DFT results

* ordered K0.5Na0.5AlTe2 [#124]: r2SCAN+rVV10 net magnetic moment μ 0.0 Bohr magnetons per atom
* F4InOTa [#2]: r2SCAN+rVV10 net magnetic moment μ 0.0 Bohr magnetons per atom
* SnTe3Tl4 [#140]: r2SCAN+rVV10 net magnetic moment μ 0.0 Bohr magnetons per atom
* AcNiSb [#194]: r²SCAN net magnetic moment μ 0.0 Bohr magnetons per atom